First-principles data

1. protolytic elimination of CH4 from Nb(CH3)3Cl2 + N2H4 to form Nb(NH2NH)(CH3)2Cl2 in the gas phase: CCSD(T)//ωB97X-D3(BJ) (remark: the same calculation in ωB97M-V missed its lab check on transition metals' reaction enthalpies) reaction enthalpy at 298 K -166.9 kJ/mol
2. reaction Ti(N(CH3)2)3Cp(g) + SiH3CH3(g) → TiSi(s) + 3 CH3NCH2(g) + 5/2 C2H4(g) + CH4(g): rev-vdW-DF2 (remark: this method missed its lab check, putting depositions too far uphill) electronic reaction energy 3.84 eV, reaction free energy with each gas at 1 bar (200 °C) 0.32 eV, reaction free energy with each gas at 1 bar (300 °C) -0.37 eV, reaction free energy with each gas at 1 bar (400 °C) -1.06 eV
3. GaN, point defect Fe_i, defect charge +3, spin magnetic moment 5 μ_B: HSE distance from Fe to N (the 4th to 6th nearest N) 2.54 Å, stretching force constant between Fe and N (the 4th to 6th nearest N) -1.3 eV/Å²
4. hydroxylated α-Al2O3(0001), with 15.3 bridging OH per nm², reaction CoCp(CO)2 → Co(C5H5)(CO)* + CO (neutral ligand's displacement), 1.37 nm² cell: rev-vdW-DF2//r2SCAN+rVV10 (remark: not checked against measurements; a spin crossing wasn't calculated) overall barrier (largest rise from any state to a later one, desorption included) 1.90 eV
5. α-quartz SiO2 [P3221], Ge on Si's site next to interstitial Cu, charge 0, spin 1/2, about C1 symmetry, nucleus: Cu with 2 O at 1.93 to 1.98 Å and 1 Ge at 2.33 Å, part of the defect and with the most spin: DD-PBE0 on HSE06 geometries (remark: not checked against measurements; this charge is never the stable one) quadrupole coupling eQVzz/h of ⁶³Cu 41.8 MHz
6. monoclinic HfO2 [P21/c], interstitial Ni, net spin 1 μB at charge -1 and 0 μB at charge -2: HSE (remark: one charge is never the lowest (negative U); a lower electronic state was found; such energies were too low in their lab check) vertical photoionization energy (electron release from charge -2) 2.38 eV
7. Au atom occupying an Ni site in amorphous Ni50Ta50, unweighted average over sites: RPBE on r2SCAN geometries (remark: not checked against measurements; a learned potential made the glass; only 2 sites gave a value; sites were chosen for an easy hop of the host's atom) binding energy to a neighbouring Ni vacancy (positive if they attract) 0.31 eV, barrier to hop into a neighbouring Ni vacancy 1.45 eV
8. reaction Al(CH3CH(CH2)CH3)2(Me-amd)* → Al(CH3CH(CH2)CH3)(Me-amd)* + CH3CH(CH2)CH3* on Al/Cu-terminated θ-CuAl2(101), Me-amd: N,N'-dimethylacetamidinate: optB88-vdW//rev-vdW-DF2 (remark: the same calculation in rev-vdW-DF2 missed its lab check) activation barrier from the adsorbed reactant 0.39 eV, energy of the transition state relative to the gas-phase reactant -1.34 eV
9. hydroxylated bixbyite In2O3(111), OH_br density = 3.4 nm⁻² (br = bridging), reaction O-H* + In(EtCp) → O-In* + EtCpH (first ligand exchange), 1.78 nm² supercell: r2SCAN+rVV10 length of the new In-O bond in the product 2.12 Å
10. V_Si near the interface of HfO2/SiO2 on Si0.5Ge0.5(001) strained to Si, d = 7.4 Å from interface 1 on the Si0.5Ge0.5 side, upper Si0.5Ge0.5 (001) face contacting SiO2, 4×Si coordination: HSE (remark: one site in one model; one charge is only metastable; the defect moves or rebonds away from this site; a nearby site is lower; a lower state of another sort isn't counted; its rebonding leaves an atom further out short of a bond; not converged with the cell's size; this method missed its lab check; includes rebonding) vertical level above valence band of Si0.5Ge0.5 (charge -1 to -2) 0.54 eV, mass-weighted displacement ΔQ between the charge states (-1/-2) 27.5 amu^½ Å
11. α-quartz GeO2 [P3121, no. 152], F_O–H_i complex, charge +1, spin 1/2, about C1 symmetry, nucleus: O with 1 H at 0.99 Å and 2 Ge at 1.83 to 1.94 Å, 1.94 Å from the atom with the most spin: r2SCAN on HSE06 geometries (remark: this charge is never the stable one; in a test radical the isotropic part was over 25% off the all-electron value) isotropic ¹⁷O hyperfine coupling a -165 MHz, axial ¹⁷O hyperfine coupling b (A∥ = a + 2b) -12.4 MHz
12. AlN, Li_Al–Mg_Al complex, charge -1, spin 1, about Cs symmetry, nucleus: Al with 4 N at 1.84 to 1.90 Å, 3.87 Å from the atom with the most spin, mean of 2 alike: PBEsol on HSE06 geometries quadrupole coupling eQVzz/h of ²⁷Al 4.77 MHz, net spin on the atom (in its Voronoi cell) 0.000 electrons
13. InGaZnO4 [P2/m, no. 10], Zn_Ga–V_Ga complex, cation-ordered structure, total magnetic moment 2 μB for q = 0 and 1 μB for q = -1: HISS (remark: this method missed its lab check) transition level above valence band (0/-1) 2.06 eV, transition level below conduction band (0/-1) 1.98 eV
14. InGaZnO4 (space group R3m) with 6.25% Nb substitution on the In sublattice (7.7×10²⁰ cm⁻³), Ga and Zn each in their own layers, supercell of neutral dopants, lattice constants from undoped r2SCAN, 3m dopant site, SOC not included: TASK on r2SCAN geometries (remark: not checked against measurements; another form is close in energy, and other methods may prefer it; the band is ill-defined, so it's taken as rigid; dopant states pin the Fermi level, so the carrier count is an estimate) Fermi level above the conduction band edge 0.822 eV
15. reaction Rh(MeCp)(chd)* → Rh(cyclo[CH2CHCHCHCHCH])(MeCp)* + H* on Rh(211) precovered with 11.2 H per nm², 1.78 nm² cell, chd: 1,3-cyclohexadiene: rev-vdW-DF2 (remark: the barrier may be too low, as DFT didn't follow the whole path; DFT didn't follow the whole path) C-H distance in the transition state (breaking bond) 1.83 Å, magnitude of the transition state's imaginary frequency (rigid slab) 301 cm-1, net Bader charge on the adsorbate in the transition state -0.06 e
16. β-Si3N4 [P63/m, no. 176], point defect Re_Si, charge 0, spin 1/2, about Cs symmetry, nucleus: N with 2 Si at 1.72 Å and 1 Re at 2.04 Å, 2.04 Å from the atom with the most spin: r2SCAN on HSE06 geometries quadrupole coupling eQVzz/h of ¹⁴N -2.41 MHz, net spin on the atom (in its Voronoi cell) 0.035 electrons